Computed values

With RPBE at r2SCAN's lattice, we obtain for a vacancy of Si next to interstitial H in α-quartz SiO2 in P3221 (charge +1, C1 symmetry, local vibrational mode: the 3rd highest of 3 found about its light atoms, in a phonon gap) (remark: its lab check passed, but had no case like this; further local modes may be missing; may depend on the cell's size and k-points) a harmonic wavenumber ν̃ of 942 cm^-1. Calculations on the band of the umbrella of SiH3 bonded to Ge (2 modes per cell) at the reacting site after the step Si2H6(g) → SiH3* + SiH3* (at the two atoms of one dimer (bare Ge and bare Ge)) on otherwise H-terminated Si(001)-2×1 (cell area 2.4 nm²) with rev-vdW-DF2 (remark: the product may have lower forms) yield a harmonic freq. (intensity-weighted avg.) of 823 cm^-1.